Calculated properties

When a Zn atom (neighbours O at 1.86, 1.95, 1.99 and 2.15 Å; nearest metal In at 2.77 Å; 4.16 Å from the defect) at an O vacancy holding one H (charge 0; as H on metal; the missing O was bonded to 2 In and 1 Ga; nearest metals Ga at 1.7 Å, In at 1.9 Å, Ga at 3.3 Å, In at 3.4 Å and Zn at 3.7 Å) in amorphous InGaZnO4 of low density (4.75 g/cm³) is calculated with HSE06 on r2SCAN geometries (remark: not checked against measurements; a learned potential made the glass; the isotropic part lacks core polarization; this form is never the stable one in HSE06), the zinc-67 isotropic hyperfine constant is 6.0 MHz, the ⁶⁷Zn hyperfine tensor eigenvalue closest to zero is 5.6 MHz, the intermediate-magnitude principal value of the ⁶⁷Zn hyperfine tensor is 6.0 MHz and the ⁶⁷Zn hyperfine principal value (largest in magnitude) is 6.5 MHz.

We ran r²SCAN on a Zn atom (neighbours O at 1.94, 2.00, 2.03, 2.07 and 2.12 Å; nearest metal Ga at 2.72 Å; 3.64 Å from the defect) at interstitial H (charge 0; as H on metal; nearest metals Zn at 1.7 Å, Ga at 1.9 Å, In at 2.9 Å, Ga at 3.1 Å and In at 3.1 Å) in a-In–Ga–Zn–O with cation ratio In:Ga:Zn = 2:2:1 (remark: a learned potential made the glass; the structure isn't a minimum in HSE06; the isotropic part lacks core polarization; this form is never the stable one in HSE06) and found that its zinc-67 isotropic hyperfine constant is -4.3 MHz, its ⁶⁷Zn hyperfine tensor eigenvalue closest to zero is -1.5 MHz, its intermediate-magnitude principal value of the ⁶⁷Zn hyperfine tensor is -4.6 MHz and its ⁶⁷Zn hyperfine principal value (largest in magnitude) is -6.9 MHz.

When a Zn atom (neighbours O at 1.95, 1.98, 2.01 and 2.06 Å; H at 1.81 Å; nearest metal Ga at 2.89 Å; 1.81 Å from the defect) at interstitial H (charge 0; as H on metal; nearest metals Zn at 1.8 Å, Zn at 2.3 Å, Zn at 2.4 Å, Ga at 2.7 Å and Ga at 2.8 Å) in amorphous Ga-Zn oxide (Ga:Zn = 1:2) is calculated with HSE06 on r2SCAN geometries (remark: a learned potential made the glass; the structure isn't a minimum in HSE06; the isotropic part lacks core polarization; this form is never the stable one in HSE06), the zinc-67 isotropic hyperfine constant is -24.5 MHz, the ⁶⁷Zn hyperfine tensor eigenvalue closest to zero is -12.2 MHz, the intermediate-magnitude principal value of the ⁶⁷Zn hyperfine tensor is -27.0 MHz and the ⁶⁷Zn hyperfine principal value (largest in magnitude) is -34.4 MHz.

When a Zn atom (neighbours O at 1.78, 1.81 and 2.46 Å; nearest metal Zn at 2.83 Å; 2.32 Å from the defect) at an O vacancy (charge +1; the missing O was bonded to 1 Ga and 2 Zn; nearest metals Ga at 1.7 Å, Zn at 1.9 Å, Zn at 2.3 Å, Zn at 3.3 Å and Zn at 3.6 Å) in amorphous ternary oxide containing gallium and zinc in a mole ratio of 1 to 5 is calculated with HSE06 on r2SCAN geometries (remark: not checked against measurements; a learned potential made the glass; the structure isn't a minimum in HSE06; the isotropic part lacks core polarization; this form is never the stable one in HSE06), the zinc-67 isotropic hyperfine constant is -15.9 MHz, the ⁶⁷Zn hyperfine tensor eigenvalue closest to zero is -14.0 MHz, the intermediate-magnitude principal value of the ⁶⁷Zn hyperfine tensor is -15.2 MHz and the ⁶⁷Zn hyperfine principal value (largest in magnitude) is -18.6 MHz.

When a Zn atom (neighbours O at 1.95, 1.98, 2.04 and 2.10 Å; nearest metal Zn at 2.85 Å; 3.1 Å from the defect) at an O vacancy holding one H (charge 0; as H on metal; the missing O was bonded to 1 In and 2 Zn; nearest metals In at 1.6 Å, Zn at 2.2 Å, Zn at 2.4 Å, Zn at 3.1 Å and Ga at 3.4 Å) in amorphous In-Ga-Zn oxide (In:Ga:Zn = 1:1:2) is calculated with r²SCAN (remark: not checked against measurements; a learned potential made the glass; it may ionize in a larger cell; the isotropic part lacks core polarization; this form is never the stable one in HSE06), the zinc-67 isotropic hyperfine constant is 6.3 MHz, the ⁶⁷Zn hyperfine tensor eigenvalue closest to zero is 6.1 MHz, the intermediate-magnitude principal value of the ⁶⁷Zn hyperfine tensor is 6.2 MHz and the ⁶⁷Zn hyperfine principal value (largest in magnitude) is 6.6 MHz.

When a Zn atom (neighbours O at 1.93, 1.98, 2.02 and 2.04 Å; nearest metal Ga at 2.82 Å; 3.84 Å from the defect) at an O vacancy (charge +1; the missing O was bonded to 1 In and 2 Ga; nearest metals Ga at 1.6 Å, Ga at 2.8 Å, In at 2.8 Å, In at 2.9 Å and Zn at 3.2 Å) in amorphous In-Ga-Zn oxide (In:Ga:Zn = 1:2:1) is calculated with LAK on r2SCAN geometries (remark: not checked against measurements; a learned potential made the glass; the isotropic part lacks core polarization; this form is never the stable one in HSE06), the zinc-67 isotropic hyperfine constant is 11.4 MHz, the ⁶⁷Zn hyperfine tensor eigenvalue closest to zero is 10.8 MHz, the intermediate-magnitude principal value of the ⁶⁷Zn hyperfine tensor is 11.6 MHz and the ⁶⁷Zn hyperfine principal value (largest in magnitude) is 11.8 MHz.

We ran HSE06 on r2SCAN geometries on a Zn atom (neighbours O at 1.94, 1.98 and 2.00 Å; nearest metal Ga at 2.80 Å; 1.84 Å from the defect) at an O vacancy (charge +1; the missing O was bonded to 1 Ga and 2 Zn; nearest metals Zn at 1.8 Å, Ga at 1.9 Å, Zn at 2.3 Å, Zn at 3.5 Å and Zn at 3.6 Å) in a-In–Ga–Zn–O with cation ratio In:Ga:Zn = 1:1:4 (remark: not checked against measurements; a learned potential made the glass; the isotropic part lacks core polarization; this form is never the stable one in HSE06) and found that its zinc-67 isotropic hyperfine constant is 180 MHz, its ⁶⁷Zn hyperfine tensor eigenvalue closest to zero is 171 MHz, its intermediate-magnitude principal value of the ⁶⁷Zn hyperfine tensor is 172 MHz and its ⁶⁷Zn hyperfine principal value (largest in magnitude) is 198 MHz.

We ran r²SCAN on a Zn atom (neighbours O at 1.90, 1.97 and 2.02 Å; nearest metal Zn at 2.73 Å; 1.57 Å from the defect) with the most spin in its sphere at an O vacancy (charge +1; the missing O was bonded to 1 In and 3 Zn; nearest metals Zn at 1.6 Å, Zn at 1.9 Å, In at 2.5 Å, Zn at 3.2 Å and Zn at 3.5 Å) in a-In–Ga–Zn–O with cation ratio In:Ga:Zn = 2:1:2 (remark: not checked against measurements; a learned potential made the glass; the isotropic part lacks core polarization; this form is never the stable one in HSE06) and found that its zinc-67 isotropic hyperfine constant is 313 MHz, its ⁶⁷Zn hyperfine tensor eigenvalue closest to zero is 301 MHz, its intermediate-magnitude principal value of the ⁶⁷Zn hyperfine tensor is 303 MHz and its ⁶⁷Zn hyperfine principal value (largest in magnitude) is 335 MHz.

We ran r²SCAN on a Zn atom (neighbours O at 2.06, 2.07, 2.07, 2.11 and 2.23 Å; nearest metal Zn at 2.81 Å; 4.23 Å from the defect) at an O vacancy (charge +1; the missing O was bonded to 3 In; nearest metals In at 2.0 Å, In at 2.0 Å, In at 2.2 Å, Zn at 3.2 Å and Zn at 3.2 Å) in amorphous ternary oxide containing indium and zinc in a mole ratio of 1 to 5 (remark: not checked against measurements; a learned potential made the glass; it may ionize in a larger cell; the isotropic part lacks core polarization; this form is never the stable one in HSE06) and found that its zinc-67 isotropic hyperfine constant is 9.2 MHz, its ⁶⁷Zn hyperfine tensor eigenvalue closest to zero is 8.4 MHz, its intermediate-magnitude principal value of the ⁶⁷Zn hyperfine tensor is 8.8 MHz and its ⁶⁷Zn hyperfine principal value (largest in magnitude) is 10.3 MHz.

When a Zn atom (neighbours O at 1.96, 1.98, 2.11 and 2.15 Å; nearest metal Ga at 3.11 Å; 2.25 Å from the defect) at an O vacancy (charge +1; the missing O was bonded to 1 In, 1 Ga and 1 Zn; nearest metals In at 1.9 Å, Zn at 2.3 Å, Ga at 2.6 Å, In at 3.0 Å and In at 3.2 Å) in a-In–Ga–Zn–O with cation ratio In:Ga:Zn = 2:3:1 is calculated with LAK on r2SCAN geometries (remark: not checked against measurements; a learned potential made the glass; the isotropic part lacks core polarization; this form is never the stable one in HSE06), the zinc-67 isotropic hyperfine constant is 6.7 MHz, the ⁶⁷Zn hyperfine tensor eigenvalue closest to zero is 5.1 MHz, the intermediate-magnitude principal value of the ⁶⁷Zn hyperfine tensor is 6.3 MHz and the ⁶⁷Zn hyperfine principal value (largest in magnitude) is 8.6 MHz.

We ran HSE06 on r2SCAN geometries on a Zn atom (neighbours O at 1.92, 1.97, 1.97 and 2.09 Å; nearest metal Zn at 2.89 Å; 2.38 Å from the defect) at interstitial H (charge 0; as H on metal; nearest metals Zn at 1.8 Å, Zn at 1.8 Å, Zn at 2.4 Å, Zn at 3.0 Å and Zn at 3.1 Å) in amorphous ternary oxide containing indium and zinc in a mole ratio of 1 to 3 (remark: a learned potential made the glass; the structure isn't a minimum in HSE06; the isotropic part lacks core polarization; this form is never the stable one in HSE06) and found that its zinc-67 isotropic hyperfine constant is -13.1 MHz, its ⁶⁷Zn hyperfine tensor eigenvalue closest to zero is -12.6 MHz, its intermediate-magnitude principal value of the ⁶⁷Zn hyperfine tensor is -12.8 MHz and its ⁶⁷Zn hyperfine principal value (largest in magnitude) is -13.7 MHz.

When a Zn atom (neighbours O at 2.02, 2.02, 2.08, 2.10 and 2.12 Å; nearest metal Ga at 2.90 Å; 4.94 Å from the defect) at an O vacancy (charge +1; the missing O was bonded to 2 Ga and 1 Zn; nearest metals Ga at 1.6 Å, Ga at 1.8 Å, Zn at 2.5 Å, Ga at 3.0 Å and Zn at 3.3 Å) in amorphous ternary oxide containing gallium and zinc in a mole ratio of 1 to 1 is calculated with LAK on r2SCAN geometries (remark: not checked against measurements; a learned potential made the glass; the isotropic part lacks core polarization; this form is never the stable one in HSE06), the zinc-67 isotropic hyperfine constant is 9.0 MHz, the ⁶⁷Zn hyperfine tensor eigenvalue closest to zero is 7.9 MHz, the intermediate-magnitude principal value of the ⁶⁷Zn hyperfine tensor is 8.6 MHz and the ⁶⁷Zn hyperfine principal value (largest in magnitude) is 10.5 MHz.

We ran LAK on r2SCAN geometries on a Zn atom (neighbours O at 1.93, 1.95, 1.98 and 2.36 Å; H at 1.78 Å; nearest metal Zn at 2.69 Å; 1.78 Å from the defect) at interstitial H (charge 0; as H on metal; nearest metals Zn at 1.7 Å, Zn at 1.8 Å, Zn at 2.1 Å, Zn at 3.5 Å and Ga at 3.5 Å) in a-In–Ga–Zn–O with cation ratio In:Ga:Zn = 2:1:3 (remark: a learned potential made the glass; the structure isn't a minimum in HSE06; the isotropic part lacks core polarization; this form is never the stable one in HSE06) and found that its zinc-67 isotropic hyperfine constant is -34.0 MHz, its ⁶⁷Zn hyperfine tensor eigenvalue closest to zero is -24.2 MHz, its intermediate-magnitude principal value of the ⁶⁷Zn hyperfine tensor is -33.8 MHz and its ⁶⁷Zn hyperfine principal value (largest in magnitude) is -44.0 MHz.

When a Zn atom (neighbours O at 2.04, 2.10, 2.14 and 2.16 Å; H at 1.70 Å; nearest metal Zn at 2.76 Å; 1.7 Å from the defect) at an O vacancy holding one H (charge 0; as H on metal; the missing O was bonded to 2 In and 1 Zn; nearest metals In at 2.0 Å, In at 2.0 Å, Zn at 3.0 Å, Zn at 3.3 Å and In at 3.7 Å) in amorphous In-Zn oxide (In:Zn = 2:1) is calculated with r²SCAN (remark: not checked against measurements; a learned potential made the glass; it may ionize in a larger cell; the isotropic part lacks core polarization; this form is never the stable one in HSE06), the zinc-67 isotropic hyperfine constant is 18.1 MHz, the ⁶⁷Zn hyperfine tensor eigenvalue closest to zero is 16.6 MHz, the intermediate-magnitude principal value of the ⁶⁷Zn hyperfine tensor is 17.0 MHz and the ⁶⁷Zn hyperfine principal value (largest in magnitude) is 20.6 MHz.

We ran HSE06 on r2SCAN geometries on a Zn atom (neighbours O at 1.88, 1.93 and 1.95 Å; nearest metal In at 2.73 Å; 1.98 Å from the defect) at an O vacancy (charge +1; the missing O was bonded to 1 In and 3 Zn; nearest metals In at 1.6 Å, Zn at 2.0 Å, Zn at 2.2 Å, Zn at 2.6 Å and Zn at 3.0 Å) in a-In–Ga–Zn–O with cation ratio In:Ga:Zn = 5:1:6 (remark: not checked against measurements; a learned potential made the glass; the isotropic part lacks core polarization; this form is never the stable one in HSE06) and found that its zinc-67 isotropic hyperfine constant is 58.6 MHz, its ⁶⁷Zn hyperfine tensor eigenvalue closest to zero is 48.5 MHz, its intermediate-magnitude principal value of the ⁶⁷Zn hyperfine tensor is 54.6 MHz and its ⁶⁷Zn hyperfine principal value (largest in magnitude) is 72.7 MHz.

We ran LAK on r2SCAN geometries on a Zn atom (neighbours O at 1.94, 2.02 and 2.02 Å; nearest metal Zn at 2.88 Å; 1.87 Å from the defect) with the most spin in its sphere at an O vacancy (charge +1; the missing O was bonded to 2 In and 2 Zn; nearest metals Zn at 1.9 Å, Zn at 2.0 Å, In at 2.4 Å, In at 2.5 Å and Ga at 3.3 Å) in a-In–Ga–Zn–O with cation ratio In:Ga:Zn = 2:1:1 (remark: not checked against measurements; a learned potential made the glass; it may ionize in a larger cell; the isotropic part lacks core polarization; this form is never the stable one in HSE06) and found that its zinc-67 isotropic hyperfine constant is 373 MHz, its ⁶⁷Zn hyperfine tensor eigenvalue closest to zero is 364 MHz, its intermediate-magnitude principal value of the ⁶⁷Zn hyperfine tensor is 365 MHz and its ⁶⁷Zn hyperfine principal value (largest in magnitude) is 389 MHz.